DFT results

| Compound | Symmetry | Case | Theory | Remark | Result | experimental value |
|---|---|---|---|---|---|---|
| cubic indium monophosphide | F-43m | silver at the indium position, charge -2, no free-carrier scattering, 1e20 defects/cm³ | HSE06 (partly with r2SCAN force constants) + T-matrix and Boltzmann transport | the same calculation in r2SCAN missed its lab check on dopants that give free carriers; the defect's scattering is probably a little low; the change in the bonds probably reaches beyond the atoms calculated | lattice thermal conductivity at 200 K 47.9 W/(m K); lattice thermal conductivity at 400 K 26.2 W/(m K); lattice thermal conductivity at 600 K 17.9 W/(m K) | - |
| cubic diamond (carbon) | - | magnesium interstitial, charge +2, no free-carrier scattering, 1e20 defects/cm³ | HSE06 (partly with r2SCAN force constants) + T-matrix and Boltzmann transport | the same calculation in r2SCAN missed its lab check on dopants that give free carriers; from a small supercell, whose images affect the defect strongly | lattice thermal conductivity at 200 K 1410 W/(m K); lattice thermal conductivity at 400 K 490 W/(m K); lattice thermal conductivity at 600 K 384 W/(m K) | - |
| diamond-cubic Ge | Fd-3m | S on Ge's site, neutral, 1e20 defects/cm³ | HSE06 (partly with r2SCAN force constants) + T-matrix and Boltzmann transport | the same calculation in r2SCAN missed its lab check; rough, as its electronic state depends on the k-points; the force constants are rough | lattice thermal conductivity at 200 K 46.0 W/(m K); lattice thermal conductivity at 400 K 27.8 W/(m K); lattice thermal conductivity at 600 K 20.2 W/(m K) | - |
| wurtzite aluminium nitride | P6_3mc | oxygen interstitial, neutral, 1e20 defects/cm³, averaged over directions | r2SCAN + T-matrix and Boltzmann transport | this method missed its lab check | lattice thermal conductivity at 200 K 302 W/(m K); lattice thermal conductivity at 400 K 143 W/(m K); lattice thermal conductivity at 600 K 96.6 W/(m K) | - |
| 4H-SiC | P63mc | P on C's site, 4H polytype, quasi-cubic (k) C site, charge +1, no free-carrier scattering, 1e20 defects/cm³, averaged over directions | PBEsol (partly with r2SCAN force constants) + T-matrix and Boltzmann transport | the same calculation in r2SCAN missed its lab check on dopants that give free carriers; the defect's scattering is probably a little low | lattice thermal conductivity at 200 K 520 W/(m K); lattice thermal conductivity at 400 K 190 W/(m K); lattice thermal conductivity at 600 K 120 W/(m K) | - |
| IGZO | R3m | silicon at the indium position, ordered model, charge +1, no free-carrier scattering, 1e20 defects/cm³, averaged over directions | r2SCAN + T-matrix and Boltzmann transport | this method missed its lab check on dopants that give free carriers; the defect's scattering is probably a little low; the real, disordered material conducts heat much less well | lattice thermal conductivity at 200 K 36.0 W/(m K); lattice thermal conductivity at 400 K 15.7 W/(m K); lattice thermal conductivity at 600 K 10.2 W/(m K) | - |
| zinc-blende GeSi | F-43m | bismuth at the silicon position, ordered model, charge +1, no free-carrier scattering, 1e20 defects/cm³ | r2SCAN + T-matrix and Boltzmann transport | this method missed its lab check on dopants that give free carriers; the real, disordered material conducts heat much less well | lattice thermal conductivity at 200 K 50.2 W/(m K); lattice thermal conductivity at 400 K 32.5 W/(m K); lattice thermal conductivity at 600 K 25.2 W/(m K) | - |
| hexagonal gallium mononitride | - | chromium at the gallium position, charge +1, 2 unpaired electrons, no free-carrier scattering, 1e20 defects/cm³, averaged over directions | r2SCAN + T-matrix and Boltzmann transport | this method missed its lab check on dopants that give free carriers; the defect's scattering is probably a little low; leaves out scattering by the defect's spin or reorientation; the change in the bonds probably reaches beyond the atoms calculated | lattice thermal conductivity at 200 K 308 W/(m K); lattice thermal conductivity at 400 K 138 W/(m K); lattice thermal conductivity at 600 K 90.4 W/(m K) | - |
| zinc-blende gallium monophosphide | F-43m | oxygen at the phosphorus position, charge +1, no free-carrier scattering, 1e20 defects/cm³ | HSE06 (partly with r2SCAN force constants) + T-matrix and Boltzmann transport | the same calculation in r2SCAN missed its lab check on dopants that give free carriers; the defect's scattering is probably a little low | lattice thermal conductivity at 200 K 51.2 W/(m K); lattice thermal conductivity at 400 K 29.4 W/(m K); lattice thermal conductivity at 600 K 21.2 W/(m K) | - |
| beta-trisilicon tetranitride | - | oxygen at the nitrogen position, 2c (on the threefold axis) N site, charge +1, no free-carrier scattering, 1e20 defects/cm³, averaged over directions | r2SCAN + T-matrix and Boltzmann transport | this method missed its lab check on dopants that give free carriers; the defect's scattering is probably a little low; this method makes the pure crystal's conductivity far too high | lattice thermal conductivity at 200 K 333 W/(m K); lattice thermal conductivity at 400 K 127 W/(m K); lattice thermal conductivity at 600 K 76.8 W/(m K) | - |
| magnesium monoxide | Fm-3m | nickel at the magnesium position, charge +2, no free-carrier scattering, 1e20 defects/cm³ | HSE06 (partly with r2SCAN force constants) + T-matrix and Boltzmann transport | the same calculation in r2SCAN missed its lab check on dopants that give free carriers; the defect's scattering is probably a little low | lattice thermal conductivity at 200 K 69.3 W/(m K); lattice thermal conductivity at 400 K 33.8 W/(m K); lattice thermal conductivity at 600 K 22.0 W/(m K) | - |
| zinc-blende aluminium arsenide | - | sulfur at the arsenic position, charge +1, no free-carrier scattering, 1e20 defects/cm³ | HSE06 (partly with r2SCAN force constants) + T-matrix and Boltzmann transport | the same calculation in r2SCAN missed its lab check on dopants that give free carriers; the defect's scattering is probably a little low | lattice thermal conductivity at 200 K 90.6 W/(m K); lattice thermal conductivity at 400 K 47.1 W/(m K); lattice thermal conductivity at 600 K 31.4 W/(m K) | - |
| alpha-aluminum(III) oxide | - | nickel at the aluminum position, charge -1, 2 unpaired electrons, no free-carrier scattering, 1e20 defects/cm³, averaged over directions | r2SCAN + T-matrix and Boltzmann transport | this method missed its lab check on dopants that give free carriers; the defect's scattering is probably a little low; leaves out scattering by the defect's spin or reorientation | lattice thermal conductivity at 200 K 59.7 W/(m K); lattice thermal conductivity at 400 K 24.2 W/(m K); lattice thermal conductivity at 600 K 15.9 W/(m K) | - |
| zinc-blende boron monophosphide | F-43m | - | r2SCAN + Boltzmann transport (3- and 4-phonon and isotope scattering) | only informally compared with measurements | lattice thermal conductivity at 200 K 940 W/(m K); lattice thermal conductivity at 300 K 473 W/(m K); lattice thermal conductivity at 400 K 312 W/(m K); lattice thermal conductivity at 600 K 186 W/(m K) | thermal conductivity 4.6 W/(cm K) (zincblende) |
| zinc-blende GaAs | F-43m | O on As's site, charge -1, O relaxed off the site, no free-carrier scattering, 1e20 defects/cm³ | r2SCAN + T-matrix and Boltzmann transport | this method missed its lab check on dopants that give free carriers; the defect's scattering is probably a little low; rough, as a distortion around the defect is nearly unstable | lattice thermal conductivity at 200 K 17.8 W/(m K); lattice thermal conductivity at 400 K 12.1 W/(m K); lattice thermal conductivity at 600 K 9.30 W/(m K) | - |
| B3 aluminium antimonide | - | germanium at the aluminum position, charge +1, no free-carrier scattering, 1e20 defects/cm³ | r2SCAN + T-matrix and Boltzmann transport | this method missed its lab check on dopants that give free carriers; the defect's scattering is probably a little low | lattice thermal conductivity at 200 K 60.8 W/(m K); lattice thermal conductivity at 400 K 32.0 W/(m K); lattice thermal conductivity at 600 K 21.0 W/(m K) | - |
| bixbyite diindium trioxide | - | lithium interstitial, charge +1, no free-carrier scattering, 1e20 defects/cm³ | PBEsol (partly with r2SCAN force constants) + T-matrix and Boltzmann transport | the same calculation in r2SCAN missed its lab check on dopants that give free carriers; the defect's scattering is probably a little low | lattice thermal conductivity at 200 K 20.0 W/(m K); lattice thermal conductivity at 400 K 8.81 W/(m K); lattice thermal conductivity at 600 K 5.91 W/(m K) | - |
| beta-gallium sesquioxide | C2/m | nickel at the gallium position, octahedral Ga site, charge -1, 2 unpaired electrons, no free-carrier scattering, 1e20 defects/cm³, averaged over directions | r2SCAN + T-matrix and Boltzmann transport | this method missed its lab check on dopants that give free carriers; the defect's scattering is probably a little low; leaves out scattering by the defect's spin or reorientation | lattice thermal conductivity at 200 K 30.4 W/(m K); lattice thermal conductivity at 400 K 13.1 W/(m K); lattice thermal conductivity at 600 K 8.46 W/(m K) | - |
| cubic boron monoarsenide | F-43m | nitrogen interstitial, charge -1, no free-carrier scattering, 1e20 defects/cm³ | r2SCAN + T-matrix and Boltzmann transport | this method missed its lab check on dopants that give free carriers; rough, as an atom is too loosely held to be harmonic | lattice thermal conductivity at 200 K 269 W/(m K); lattice thermal conductivity at 400 K 173 W/(m K); lattice thermal conductivity at 600 K 136 W/(m K) | - |
| BN | F-43m | C on B's site, charge -1, C relaxed off the site, no free-carrier scattering, 1e20 defects/cm³ | r2SCAN + T-matrix and Boltzmann transport | this method missed its lab check on dopants that give free carriers; the defect's scattering is probably a little low | lattice thermal conductivity at 200 K 918 W/(m K); lattice thermal conductivity at 400 K 354 W/(m K); lattice thermal conductivity at 600 K 276 W/(m K) | - |